First-principles data

Crystal	System	Method	Remark	Result
Cu(100) (clean surface)	ordered monolayer of the carboxylic acid C7HF5O2 (R-COOH → RCOO* + ½ H2, R = pentafluorophenyl)	rev-vdW-DF2	this kind of calculation missed its lab check	coverage Γ of lowest E per molecule (tested at 2.63, 3.16 and 3.94) 3.94 molecules/nm²
bare wurtzite ZnO(10-10)	ordered monolayer of the thiol C7H8S (R-SH → RS* + H*, R = benzyl, H* on a surface anion)	optB88-vdW on rev-vdW-DF2 geometries	this kind of calculation missed its lab check	coverage Γ of lowest E per molecule (tested at 2.39, 2.98 and 3.98) 2.39 molecules/nm²
rutile GeO₂, clean (110) surface	ordered monolayer of the sulfonic acid C18H38O3S (R-SO3H → RSO3* + H*, R = octadecyl, H* on a surface anion)	r2SCAN+rVV10 on rev-vdW-DF2 geometries	this kind of calculation missed its lab check; sensitive to the slab's thickness; at one density or more, not every molecule is bonded to the surface; at one density or more, protons moved, so the layer isn't quite the equation's product	coverage Γ of lowest E per molecule (tested at 2.8, 3.74 and 4.2) 2.80 molecules/nm²
bare (110) surface of RuAl	ordered monolayer of the carboxylic acid C7H6O2 (R-COOH → RCOO* + ½ H2, R = phenyl)	optB88-vdW on rev-vdW-DF2 geometries	this kind of calculation missed its lab check; r2SCAN+rVV10's magnetism here may be an artefact; at one density or more, a carboxylate has bent over, and binds through its carbon too; at one density or more, a ring has leant over, and binds through its carbons	energetically most favourable coverage on a per-molecule basis, of 3.19 and 3.99 3.99 molecules/nm²
bare tetragonal SrTiO3(001), SrO-ended	ordered monolayer of the thiol C6H6S (R-SH → RS* + H*, R = phenyl, H* on a surface anion)	r2SCAN+rVV10 on rev-vdW-DF2 geometries	this kind of calculation missed its lab check; at one density or more, protons moved, so the layer isn't quite the equation's product	coverage Γ of lowest E per molecule (tested at 2.2, 3.3 and 4.95) 2.20 molecules/nm²
bare (100) surface of MgO	ordered monolayer of the phosphonic acid C8H19O3P (R-PO(OH)2 → RPO3H* + H*, R = octyl, H* on a surface anion)	rev-vdW-DF2	this kind of calculation missed its lab check; at one density or more, protons moved, so the layer isn't quite the equation's product; at one density or more, the molecules pull a cation off the surface, and may etch it	coverage Γ of lowest E per molecule (tested at 3.25, 3.79 and 4.55) 4.55 molecules/nm²
Ir(111) (clean surface)	ordered monolayer of the phosphonic acid C6H7O3P (R-PO(OH)2 → RPO3* + H2, R = phenyl)	BEEF-vdW on rev-vdW-DF2 geometries	this kind of calculation missed its lab check	coverage Γ of lowest E per molecule (tested at 3.93, 4.49 and 5.24) 3.93 molecules/nm²
rutile TiO₂, clean (110) surface	ordered monolayer of the carboxylic acid C8H8O2 (R-COOH → RCOO* + H*, R = benzyl, H* on a surface anion)	optB88-vdW on rev-vdW-DF2 geometries	this kind of calculation missed its lab check; sensitive to the slab's thickness; at one density or more, not every molecule is bonded to the surface; at one density or more, protons moved, so the layer isn't quite the equation's product	coverage Γ of lowest E per molecule (tested at 2.61, 3.49 and 5.23) 2.61 molecules/nm²
Rh(111) (clean surface)	ordered monolayer of the phosphonic acid C8H19O3P (R-PO(OH)2 → RPO3* + H2, R = octyl)	optB88-vdW on rev-vdW-DF2 geometries	this kind of calculation missed its lab check	coverage Γ of lowest E per molecule (tested at 3.22, 4.02 and 4.6) 4.02 molecules/nm²
bare (110) surface of NiAl	ordered monolayer of the thiol C7H8S (R-SH → RS* + ½ H2, R = benzyl)	optB88-vdW on rev-vdW-DF2 geometries	this kind of calculation missed its lab check	energetically most favourable coverage on a per-molecule basis, of 3.46 and 4.33 4.33 molecules/nm²
bare (110) surface of RuO₂	ordered monolayer of the alcohol C12H26O (R-OH → RO* + H*, R = dodecyl, H* on a surface anion)	r2SCAN+rVV10 on rev-vdW-DF2 geometries	this kind of calculation missed its lab check; r2SCAN+rVV10's magnetism here may be an artefact; at one density or more, protons moved, so the layer isn't quite the equation's product; at one density or more, without spin, though the layer may be magnetic	coverage Γ of lowest E per molecule (tested at 2.55, 3.4 and 5.1) 2.55 molecules/nm²
bare (101̄0) surface of AlN	ordered monolayer of the alcohol C10H5F17O (R-OH → RO* + H*, R = 1H,1H,2H,2H-perfluorodecyl, H* on a surface anion)	optB88-vdW on rev-vdW-DF2 geometries	this kind of calculation missed its lab check	coverage Γ of lowest E per molecule (tested at 2.16, 2.59 and 3.24) 2.16 molecules/nm²